Computed values

Task: estimate the RPBE//rev-vdW-DF2 result for cleavage of hydrogen from surface-bound AlH(CH3)2I, with Al(CH3)2I and H both staying adsorbed, on Al3Ta(110) terminated by aluminum (remark: the saddle is mainly another motion than the bond's breaking).
Answer: activation barrier from the adsorbed reactant 0.87 eV